DFT results

crystal  space group  functional  remark  directionally averaged hole effective mass (harmonic mean) [m_e]
LaInAl2N4  I-4, No. 82  GGA-PBEsol  doubtful  1.323
lutetium hafnate  C2/m, No. 12  r²SCAN  -  1.752